Sc4In2CN [P-3m1] by GGA-PBEsol => single-crystal elastic constant C33 196.6 GPa, single-crystal elastic constant C44 55.76 GPa, ν_H 0.231, longitudinal wave velocity of the polycrystalline aggregate 5.976 km s⁻¹, polycrystalline transverse sound velocity 3.534 km s⁻¹, θ_D^el 450.2 K
Ti3Fe2Ga [P4/mmm] by GGA-PBEsol => single-crystal elastic constant C33 196.4 GPa, single-crystal elastic constant C44 85.90 GPa, ν_H 0.315, longitudinal wave velocity of the polycrystalline aggregate 6.302 km s⁻¹, polycrystalline transverse sound velocity 3.277 km s⁻¹, θ_D^el 460.1 K
BaRuAs [P4/nmm] by HSE06 hybrid DFT => single-crystal elastic constant C33 31.38 GPa, single-crystal elastic constant C44 5.49 GPa, ν_H 0.249
CrP2 [P63/mmc] by SOGGA11 => single-crystal elastic constant C33 438.2 GPa, single-crystal elastic constant C44 80.99 GPa, ν_H 0.290, longitudinal wave velocity of the polycrystalline aggregate 7.294 km s⁻¹, polycrystalline transverse sound velocity 3.969 km s⁻¹, θ_D^el 537.5 K
CaAuRuSi2 [I-4m2] by GGA-PBEsol => single-crystal elastic constant C33 217.1 GPa, single-crystal elastic constant C44 72.26 GPa, ν_H 0.277, longitudinal wave velocity of the polycrystalline aggregate 5.358 km s⁻¹, polycrystalline transverse sound velocity 2.977 km s⁻¹, θ_D^el 383.7 K
Cs2Rb2BeAs2 [R-3m] by GGA-PBEsol => single-crystal elastic constant C33 34.52 GPa, single-crystal elastic constant C44 3.51 GPa, highest Γ-point phonon frequency of the simulation cell 767.9 cm-1, ν_H 0.324, longitudinal wave velocity of the polycrystalline aggregate 2.518 km s⁻¹, polycrystalline transverse sound velocity 1.286 km s⁻¹
SrRuGa3 [I4mm] by GGA-PBEsol => single-crystal elastic constant C33 125.0 GPa, single-crystal elastic constant C44 30.99 GPa, directionally averaged bare plasma frequency 4.212 eV, free-carrier plasma energy in the ab plane 4.547 eV, bare c-axis plasma frequency ω_p,c 3.445 eV, ρ_0λ averaged over transport directions 15.00 10⁻¹⁶ Ω m²
ZrTaNb2N4 [P4mm] by GGA-PBEsol => single-crystal elastic constant C33 570.8 GPa, single-crystal elastic constant C44 97.12 GPa, ν_H 0.295, longitudinal wave velocity of the polycrystalline aggregate 7.262 km s⁻¹, polycrystalline transverse sound velocity 3.919 km s⁻¹, θ_D^el 589.2 K
MgLaAg2Zn2 [P-3m1] by GGA-PBEsol => single-crystal elastic constant C33 87.62 GPa, single-crystal elastic constant C44 2.35 GPa, ν_H 0.425
SrFePtP2 [I-4m2] by GGA-PBEsol => single-crystal elastic constant C33 107.5 GPa, single-crystal elastic constant C44 28.13 GPa, ν_H 0.300, longitudinal wave velocity of the polycrystalline aggregate 4.542 km s⁻¹, polycrystalline transverse sound velocity 2.429 km s⁻¹, θ_D^el 312.1 K
La2Pd2GaAs [P-6m2] by GGA-PBEsol => single-crystal elastic constant C33 92.51 GPa, single-crystal elastic constant C44 14.72 GPa, directionally averaged bare plasma frequency 3.351 eV, free-carrier plasma energy in the ab plane 3.598 eV, bare c-axis plasma frequency ω_p,c 2.795 eV, ρ_0λ averaged over transport directions 17.40 10⁻¹⁶ Ω m²
YScSb [P4/nmm] by GGA-PBEsol => single-crystal elastic constant C33 159.2 GPa, single-crystal elastic constant C44 40.49 GPa, directionally averaged bare plasma frequency 2.796 eV, free-carrier plasma energy in the ab plane 3.288 eV, bare c-axis plasma frequency ω_p,c 1.357 eV, ρ_0λ averaged over transport directions 19.23 10⁻¹⁶ Ω m²
Zr2Sn3S7Se3 [P3m1] by rVV10 => single-crystal elastic constant C33 36.41 GPa, single-crystal elastic constant C44 9.77 GPa, ν_H 0.260, m_h* (harmonic average over directions) 0.348 m_e
Sr2Au [I4/mcm] by GGA-PBEsol => single-crystal elastic constant C33 43.82 GPa, single-crystal elastic constant C44 9.03 GPa, directionally averaged bare plasma frequency 3.435 eV, free-carrier plasma energy in the ab plane 3.347 eV, bare c-axis plasma frequency ω_p,c 3.605 eV, ρ_0λ averaged over transport directions 18.58 10⁻¹⁶ Ω m²
n = 3 Ruddlesden-Popper Ba4Pb3O10 by GGA-PBEsol => single-crystal elastic constant C33 203.7 GPa, single-crystal elastic constant C44 47.77 GPa, ν_H 0.273, longitudinal wave velocity of the polycrystalline aggregate 4.795 km s⁻¹, polycrystalline transverse sound velocity 2.682 km s⁻¹, θ_D^el 349.8 K
CdPb2Se3 [P-3m1] by vdW-DF-C09 => single-crystal elastic constant C33 78.63 GPa, single-crystal elastic constant C44 35.65 GPa, ν_H 0.311, longitudinal wave velocity of the polycrystalline aggregate 3.414 km s⁻¹, polycrystalline transverse sound velocity 1.789 km s⁻¹, θ_D^el 199.1 K
LaRhPb3 [I4mm] by GGA-PBEsol => single-crystal elastic constant C33 95.59 GPa, single-crystal elastic constant C44 1.06 GPa, ν_H 0.434
RbAgS [P-6m2] by GGA-PBEsol => single-crystal elastic constant C33 44.25 GPa, single-crystal elastic constant C44 14.21 GPa, ν_H 0.278, longitudinal wave velocity of the polycrystalline aggregate 3.630 km s⁻¹, polycrystalline transverse sound velocity 2.014 km s⁻¹, θ_D^el 224.9 K
ZrGe3Si2N8 [R-3m] by GGA-PBEsol => single-crystal elastic constant C33 417.9 GPa, single-crystal elastic constant C44 141.2 GPa, ν_H 0.233, longitudinal wave velocity of the polycrystalline aggregate 8.802 km s⁻¹, polycrystalline transverse sound velocity 5.193 km s⁻¹, θ_D^el 793.5 K
Na2CaGeCl6 [R3] by vdW-DF-C09 => single-crystal elastic constant C33 38.88 GPa, single-crystal elastic constant C44 10.05 GPa, ν_H 0.386, longitudinal wave velocity of the polycrystalline aggregate 4.304 km s⁻¹, polycrystalline transverse sound velocity 1.852 km s⁻¹, θ_D^el 213.3 K
RbMgSbCl6 [P312] by GGA-PBEsol => single-crystal elastic constant C33 14.77 GPa, single-crystal elastic constant C44 6.50 GPa, ν_H 0.334, longitudinal wave velocity of the polycrystalline aggregate 2.983 km s⁻¹, polycrystalline transverse sound velocity 1.490 km s⁻¹, θ_D^el 158.0 K
Nb2RuAl3 [R-3m] by GGA-PBEsol => single-crystal elastic constant C33 292.1 GPa, single-crystal elastic constant C44 106.2 GPa, directionally averaged bare plasma frequency 3.947 eV, free-carrier plasma energy in the ab plane 4.015 eV, bare c-axis plasma frequency ω_p,c 3.807 eV, ρ_0λ averaged over transport directions 11.72 10⁻¹⁶ Ω m²
Pt8Sn [I4/mmm] by GGA-PBEsol => single-crystal elastic constant C33 321.6 GPa, single-crystal elastic constant C44 79.22 GPa, ν_H 0.386, longitudinal wave velocity of the polycrystalline aggregate 4.173 km s⁻¹, polycrystalline transverse sound velocity 1.797 km s⁻¹, θ_D^el 242.8 K
ScIn2AlN4 [I-4] by r2SCAN meta-GGA => single-crystal elastic constant C33 208.0 GPa, single-crystal elastic constant C44 91.64 GPa, ν_H 0.322, longitudinal wave velocity of the polycrystalline aggregate 6.719 km s⁻¹, polycrystalline transverse sound velocity 3.440 km s⁻¹, θ_D^el 477.5 K